| Formula | Space group | System | Method | γ_surf [J/m2] |
|---|---|---|---|---|
| Ag6ZnSn2 | Immm | (110) surface, 5.7 Å film | DFT (PBEsol) | 0.5 |